| compound | symmetry | system | functional | remark | result |
|---|---|---|---|---|---|
| VRu2Zn | Immm | - | r2SCAN-L | - | D(E) averaged from about 0.4 eV below to about 0.4 eV above E_F 0.823 states/eV per atom |
| VNi₅In | P4/mmm | - | DFT-PBEsol | - | D(E) averaged from about 0.4 eV below to about 0.4 eV above E_F 0.723 states/eV per atom |
| Pd₃S | Cmcm | Bi substitutional on Pd (9-fold site), 1/24 substitution | DFT-r2SCAN | - | D(E) averaged from about 0.4 eV below to about 0.4 eV above E_F 0.508 states/eV per atom |
| Ag₄GeSb₃Te₈ | R3̄m | - | DFT-HSE06 | - | D(E) averaged from about 0.4 eV below to about 0.4 eV above E_F 0.235 states/eV per atom |
| ScRhCoIn | F4̄3m | Ga substitutional on In, 1/8 substitution | DFT-r2SCAN | - | D(E) averaged from about 0.4 eV below to about 0.4 eV above E_F 0.386 states/eV per atom |
| 6R-tantalum disulphide | R3m | - | r2SCAN+D3(BJ) | - | D(E) averaged from about 0.4 eV below to about 0.4 eV above E_F 0.512 states/eV per atom |
| Co₄NiCu | P6̄ | neutral Cu monovacancy, cell size N_atoms = 36 | DFT-PBEsol | - | D(E) averaged from about 0.4 eV below to about 0.4 eV above E_F 1.030 states/eV per atom; spin polarisation near the Fermi level -66.41 %; highest spin moment of any atom 1.752 Bohr magnetons |
| B2 cobalt monoaluminide | Pm3̄m | Mn substitutional on Al, 12.5% Mn substitution | DFT-HSE06 | - | D(E) averaged from about 0.4 eV below to about 0.4 eV above E_F 0.333 states/eV per atom; spin polarisation near the Fermi level 17.89 %; total spin moment per cell 7.148 Bohr magnetons; highest spin moment of any atom 3.752 Bohr magnetons |
| Pt₂Sn₃ | P6₃/mmc | Al substitutional on Sn (10-fold site), 4.17% Al substitution | DFT-r2SCAN | - | D(E) averaged from about 0.4 eV below to about 0.4 eV above E_F 0.299 states/eV per atom |
| RhPt₂Zn | Cmmm | - | DFT-r2SCAN | - | D(E) averaged from about 0.4 eV below to about 0.4 eV above E_F 0.718 states/eV per atom |
| V₃S₂ | - | sheet | HSEsol | - | D(E) averaged from about 0.4 eV below to about 0.4 eV above E_F 0.520 states/eV per atom |
| PdTeI | P4₂/mmc | - | DFT (LDA) | doubtful | D(E) averaged from about 0.4 eV below to about 0.4 eV above E_F 0.425 states/eV per atom |